Q: What does DFT-r2SCAN give for MgNi₂Cu₃ in P6/mmm?
A: The states at the Fermi level per eV per atom of its element (Ni 3d) is 0.68 and the states at the Fermi level per eV per atom of its element (Cu 3d) is 0.11.

Q: What does DFT-r2SCAN give for Ti₆Co₂Ir in Immm?
A: The states at the Fermi level per eV per atom of its element (Ti 3d) is 1.02, the states at the Fermi level per eV per atom of its element (Co 3d) is 0.47 and the states at the Fermi level per eV per atom of its element (Ir 5d) is 0.14.

Q: What does DFT-r2SCAN give for VCr in Imma?
A: The states at the Fermi level per eV per atom of its element (V 3d) is 1.00 and the states at the Fermi level per eV per atom of its element (Cr 3d) is 0.54.

Task: estimate the DFT-r2SCAN result for ordered CaPt₂Ga₀.₅Al₁.₅ in P-4m2.
Answer: states at the Fermi level per eV per atom of its element (Ca 3d) 0.40, states at the Fermi level per eV per atom of its element (Pt 5d) 0.37, states at the Fermi level per eV per atom of its element (Ga 4s) 0.047, states at the Fermi level per eV per atom of its element (Ga 4p) 0.57 and states at the Fermi level per eV per atom of its element (Al 3p) 0.46

Q: What does r2SCAN+rVV10 give for Y₄InTe₂ in Cmcm?
A: The states at the Fermi level per eV per atom of its element (Y 4d) is 0.90, the states at the Fermi level per eV per atom of its element (In 5s) is 0.008, the states at the Fermi level per eV per atom of its element (In 5p) is 0.21, the states at the Fermi level per eV per atom of its element (Te 5s) is 0.006 and the states at the Fermi level per eV per atom of its element (Te 5p) is 0.053.

Task: estimate the DFT-r2SCAN result for Sr2Cu3Ga5 in P-4m2.
Answer: states at the Fermi level per eV per atom of its element (Sr 4d) 0.36, states at the Fermi level per eV per atom of its element (Cu 3d) 0.087, states at the Fermi level per eV per atom of its element (Ga 4s) 0.066 and states at the Fermi level per eV per atom of its element (Ga 4p) 0.34

Task: estimate the DFT-r2SCAN result for La₂PtIn₃ in P6₃/mmc.
Answer: states at the Fermi level per eV per atom of its element (La 5d) 0.77, states at the Fermi level per eV per atom of its element (La 4f) 0.076, states at the Fermi level per eV per atom of its element (Pt 5d) 0.27, states at the Fermi level per eV per atom of its element (In 5s) 0.038 and states at the Fermi level per eV per atom of its element (In 5p) 0.21

Q: What does DFT-r2SCAN give for Sc₅TiCu₄ in P4/mmm?
A: The states at the Fermi level per eV per atom of its element (Sc 3d) is 0.76, the states at the Fermi level per eV per atom of its element (Ti 3d) is 0.93 and the states at the Fermi level per eV per atom of its element (Cu 3d) is 0.097.